Computed values

monoclinic AuAg2Cu2Pd2 (space group C2/m) / r2SCAN / reflectance (450 nm) 54 % / reflectance (550 nm) 59 % / reflectance (633 nm) 63 % / reflectance (650 nm) 64 %
tetragonal Al2CuZr8 (space group P4/mmm) / r2SCAN / reflectance (450 nm) 53 % / reflectance (550 nm) 59 % / reflectance (633 nm) 58 % / reflectance (650 nm) 58 %
orthorhombic FeVNb (space group Imma) / r2SCAN / reflectance (450 nm) 57 % / reflectance (550 nm) 63 % / reflectance (633 nm) 62 % / reflectance (650 nm) 62 %
monoclinic Y4PI5 (space group C2/m) / r²SCAN+rVV10 / reflectance (450 nm) 17 % / reflectance (550 nm) 33 % / reflectance (633 nm) 31 % / reflectance (650 nm) 32 %
monoclinic Al2Sr2Si (space group C2/m) / r2SCAN / reflectance (450 nm) 41 % / reflectance (550 nm) 46 % / reflectance (633 nm) 45 % / reflectance (650 nm) 45 %
tetragonal Zr2GeSiTe2 (space group P-4m2) / r²SCAN+rVV10 / reflectance (450 nm) 42 % / reflectance (550 nm) 40 % / reflectance (633 nm) 37 % / reflectance (650 nm) 37 %
monoclinic Ga2Pd3Sr2 (space group C2/m) / r2SCAN / reflectance (450 nm) 40 % / reflectance (550 nm) 46 % / reflectance (633 nm) 56 % / reflectance (650 nm) 57 %
orthorhombic Sn4Pd2Ir2La3 (space group Immm) / r2SCAN / reflectance (450 nm) 42 % / reflectance (550 nm) 43 % / reflectance (633 nm) 45 % / reflectance (650 nm) 45 %
Sr2LaGaO (space group P4/mmm) / r²SCAN+rVV10 / reflectance (450 nm) 45 % / reflectance (550 nm) 46 % / reflectance (633 nm) 50 % / reflectance (650 nm) 50 %
rhombohedral Ga8Zn6Ag (space group R-3) / r2SCAN / reflectance (450 nm) 83 % / reflectance (550 nm) 82 % / reflectance (633 nm) 81 % / reflectance (650 nm) 81 %
hexagonal RhHo2Si3 (space group P63/mmc) / r2SCAN / reflectance (450 nm) 46 % / reflectance (550 nm) 50 % / reflectance (633 nm) 52 % / reflectance (650 nm) 52 %
monoclinic BiGa4Ag (space group C2/m) / r2SCAN / reflectance (450 nm) 73 % / reflectance (550 nm) 73 % / reflectance (633 nm) 73 % / reflectance (650 nm) 73 %
monoclinic Au2Pd2Mg (space group C2/m) / r2SCAN / reflectance (450 nm) 52 % / reflectance (550 nm) 57 % / reflectance (633 nm) 59 % / reflectance (650 nm) 59 %
monoclinic Bi2PtPd4 (space group C2/m) / r2SCAN / reflectance (450 nm) 56 % / reflectance (550 nm) 59 % / reflectance (633 nm) 60 % / reflectance (650 nm) 61 %
tetragonal AgIrCa2N (space group P4/mmm) / r2SCAN / reflectance (450 nm) 52 % / reflectance (550 nm) 51 % / reflectance (633 nm) 53 % / reflectance (650 nm) 53 %
tetragonal NbTaLaGe2 (space group I-4m2) / r2SCAN / reflectance (450 nm) 47 % / reflectance (550 nm) 51 % / reflectance (633 nm) 53 % / reflectance (650 nm) 54 %
tetragonal FeMg2Sc2 (space group I4/mmm) / r2SCAN / reflectance (450 nm) 57 % / reflectance (550 nm) 59 % / reflectance (633 nm) 63 % / reflectance (650 nm) 63 %
monoclinic Cu2RhLa2 (space group C2/m) / r2SCAN / reflectance (450 nm) 48 % / reflectance (550 nm) 53 % / reflectance (633 nm) 54 % / reflectance (650 nm) 54 %
cubic Mg5Ca (space group F-43m) / r2SCAN / reflectance (450 nm) 85 % / reflectance (550 nm) 88 % / reflectance (633 nm) 88 % / reflectance (650 nm) 87 %
RhCuGe2 (space group Pmc21) / r2SCAN / reflectance (450 nm) 55 % / reflectance (550 nm) 56 % / reflectance (633 nm) 56 % / reflectance (650 nm) 57 %
cubic ZnNi4Ca (space group F-43m) / r2SCAN / reflectance (450 nm) 55 % / reflectance (550 nm) 66 % / reflectance (633 nm) 67 % / reflectance (650 nm) 67 %
SnIrSe4 (space group C2/m) / r²SCAN+rVV10 / reflectance (450 nm) 39 % / reflectance (550 nm) 35 % / reflectance (633 nm) 31 % / reflectance (650 nm) 30 %
rhombohedral ScLaSb2 (space group R-3m) / r²SCAN+rVV10 / reflectance (450 nm) 42 % / reflectance (550 nm) 41 % / reflectance (633 nm) 41 % / reflectance (650 nm) 41 %
Cu8Sb (space group I4/mmm) / r2SCAN / reflectance (450 nm) 56 % / reflectance (550 nm) 62 % / reflectance (633 nm) 74 % / reflectance (650 nm) 76 %